Formula & Space group & Case & Method & Remark & Result \\
\hline
cubic yttrium sesquioxide & Ia$\bar{3}$ & platinum at an interstitial site, most stable configuration on the diffusion path & r2SCAN & a rival form or path lies close; not checked against measurements & relaxation volume (charge state +2, electron reservoir at the VBM) 13.8 Å³; relaxation volume for q = +2, E$_F$ at the CBM 22.5 Å³ \\
layered hexagonal phase of AlN containing indium at 16.7% and yttrium at 16.7% of the cation sites, constrained to stay flat & - & no applied stress, one SQS realization with cell contents Al$_{32}$In$_8$Y$_8$N$_{48}$ & LDA & not checked against measurements & total energy difference with respect to the wurtzite phase 223.9 meV per formula unit \\
Si(100)-(2×1) with one NH$_2$ and one H coadsorbed on each dimer in a non-alternating arrangement along the row & - & surface Si atom (bonded to H and 2 Si, and to F of the adsorbate; 1.6 Å below the adsorbate-free surface's top heavy atom) beside reacted XeF2 (split into Xe (with no bond to the surface) and 2 × F (on Si)), θ = 0.85 nm⁻² & r2SCAN on r2SCAN+rVV10 geometries & other products may be lower & net Bader charge of the silicon atom in the ground state 1.31 e; Bader charge of Si with the core hole (hole charge included) 0.51 e \\
Ti(N(CH3)2)2Cp adsorbed on Si/Ti-terminated C54-TiSi2(131) (axes a < b < c) & - & - & rev-vdW-DF2 & - & net Bader charge of the adsorbate -0.06 e; work function change upon adsorption at one adsorbate per 1.84 nm² -0.63 eV; highest harmonic vibrational frequency of the adsorbate 3159 cm-1 \\
surface reaction of adsorbed ZrHCl$_3$ with adsorbed H, giving adsorbed ZrCl$_3$ and H$_2$, on the Al-terminated (110) face of D0₂₃-type ZrAl$_3$ & - & - & RPBE//rev-vdW-DF2 & a stray imaginary mode, so a lower structure may lie near; no saddle was found on the path & proposed-path barrier height with the reactants adsorbed far apart as the zero of energy 0.86 eV \\
an adatom of Al on the Se face on free-standing monolayer MoSSe (Janus 2H) & - & - & HSE06 & depends on the cell's size; not checked against measurements & binding energy of the free neutral atom to the sheet (positive if bound) 0.97 eV \\
the reaction CH3C(CH)C(CH)CH3* → CH3C(C)C(CH)CH3* + H* on Al/Ru-terminated RuAl(110) & - & - & r2SCAN+rVV10//rev-vdW-DF2 & the same calculation in rev-vdW-DF2 missed its lab check; the slab's lower magnetic state isn't used & activation energy (E$_a$) relative to the adsorbed reactant state 0.13 eV \\
the reaction CH3CH(CH3)OH* → CH3CH(CH3)O* + H* on Ru(0001) precovered with 1.3 dmbd per nm² & - & 1.59 nm² cell, dmbd: 2,3-dimethylbutadiene & r2SCAN+rVV10//rev-vdW-DF2 & the same calculation in rev-vdW-DF2 missed its lab check on clean surfaces' barriers; any barrier to entering the layer is left out & TS energy vs. gas-phase reactant -0.39 eV \\
bare Si$_{0.5}$Ge$_{0.5}$(100) in the p(2×2) buckled-dimer reconstruction & - & O atom (in OH; bonded to H, and to Si of the surface) of reacted H2O2 (split into OH (on Ge and Si) and OH (on Si)), θ = 0.82 nm⁻² & r2SCAN on r2SCAN+rVV10 geometries & one random arrangement of the alloy; other products may be lower & net Bader charge of the oxygen atom in the ground state -1.46 e; Bader charge of O with the core hole (hole charge included) -0.90 e; extra electrons in the adsorbate's Bader volumes with the core hole relative to the ground state (overestimate of charge transfer) 0.27 \\
(0001) surface of β-Si$_3$N$_4$ bearing 6.0 NH$_2$ and 6.0 NH per square nanometer & - & band of the rock of NH2 bonded to Si (the lower in wavenumber of 2 such; 2 modes per cell) at the reacting site after the step N-H* + MoF6 → N-MoF5* + HF, A$_{cell}$ = 1.5 nm² & PBEsol & not checked against measurements; other bonds also changed, which the equation doesn't show; the product may have lower forms; rough, from few k-points & in-plane IR intensity per cell (x + y) 410 km/mol \\
baddeleyite (zirconium(IV) oxide) & - & V_O, orientation-averaged, oxygen site of coordination number 4, charge state +2, phonon scattering by carriers ignored & HSE06 (partly with r2SCAN force constants) + T-matrix and Boltzmann transport & the same calculation in r2SCAN missed its lab check on dopants that give free carriers; the defect's scattering is probably a little low; the host's anharmonic force constants fit less well than usual; a lower structure may have been missed; this charge state may not be the stable one & critical defect concentration for a 10% drop in κ$_L$ at 300 K 4.8e+19 per cm³; critical defect concentration for a 50% drop in κ$_L$ at 300 K 8.4e+20 per cm³ \\
CH$_3$CH$_2$OH adsorbed on O-precovered Mo(110) with 10.7 O atoms per nm² & - & lateral cell area: 1.12 nm² & rev-vdW-DF2 & the layer has a lower arrangement that the search missed & minimum adsorbate–surface O–Mo distance 2.34 angstrom; length of the C–H bond in the adsorbed state 1.10 angstrom; intramolecular C–C bond length of the adsorbed species 1.51 angstrom; length of the C–O bond in the adsorbed state 1.49 angstrom; length of the O–H bond in the adsorbed state 0.98 angstrom \\